DFT results

According to r2SCAN+rVV10, Cl1 Er1 H2 O2 (space group P2_1/m) (300 K) has a median v_g (heat carriers, highest-κ direction) of 1.9 km s⁻¹ and a median τ of heat-carrying phonons along the κ_max direction of 6.6 ps. According to r2SCAN+rVV10, Ge2 S3 (space group Pnma) (300 K) has a v_median of heat carriers along the axis of smallest κ of 1.3 km s⁻¹ and a median relaxation time of heat-carrying phonons along the lowest-κ direction of 21 ps. At the r2SCAN level, I1 O6 Pb1 Rb1 (space group P6_322) (300 K) shows a median v_g (heat carriers, highest-κ direction) of 1.7 km s⁻¹ and a median τ of heat-carrying phonons along the κ_max direction of 12 ps. At the r2SCAN+U level, Ca1 Ni1 O8 Pd3 (space group R-3m) (300 K) shows a v_median of heat carriers along the axis of smallest κ of 1.9 km s⁻¹ and a median relaxation time of heat-carrying phonons along the lowest-κ direction of 29 ps. According to r2SCAN+rVV10, r-boron nitride (space group R3m) (300 K) has a median v_g (heat carriers, highest-κ direction) of 10 km s⁻¹ and a median τ of heat-carrying phonons along the κ_max direction of 7.1 ps. At the r2SCAN+rVV10 level, BiSe2 (space group C2/m) (at 600 K) shows a v_median of heat carriers along the axis of smallest κ of 1.1 km s⁻¹ and a median relaxation time of heat-carrying phonons along the lowest-κ direction of 8.2 ps. At the r2SCAN+rVV10 level, As1 Ir1 S4 (space group C2/m) (300 K) shows a median v_g (heat carriers, highest-κ direction) of 2.8 km s⁻¹ and a median τ of heat-carrying phonons along the κ_max direction of 17 ps. According to r2SCAN, Na1 S4 Si1 Y1 (space group P2_1) (300 K) has a v_median of heat carriers along the axis of smallest κ of 1.5 km s⁻¹ and a median relaxation time of heat-carrying phonons along the lowest-κ direction of 4.7 ps. At the r2SCAN level, Ca2 Hf1 O4 (space group Pbam) (600 K) shows a median v_g (heat carriers, highest-κ direction) of 2.9 km s⁻¹ and a median τ of heat-carrying phonons along the κ_max direction of 2.6 ps. At the r2SCAN level, B19 MoRh (600 K) shows a v_median of heat carriers along the axis of smallest κ of 1.6 km s⁻¹ and a median relaxation time of heat-carrying phonons along the lowest-κ direction of 5.8 ps. According to r2SCAN+rVV10, Ga4 Hg1 Sb4 Te1 (space group R3m) (300 K) has a median v_g (heat carriers, highest-κ direction) of 1.3 km s⁻¹ and a median τ of heat-carrying phonons along the κ_max direction of 14 ps. At the r2SCAN level, Al1 F6 Pd1 Rb1 (space group Pnma) (300 K) shows a v_median of heat carriers along the axis of smallest κ of 1.1 km s⁻¹ and a median relaxation time of heat-carrying phonons along the lowest-κ direction of 0.77 ps.